Simulation summary

Q: What does r2SCAN+rVV10 give for Bi replacing Sn in romarchite (SnO)?
A: The Bader charge on Bi for defect charge state q = +1 is 1.72 e.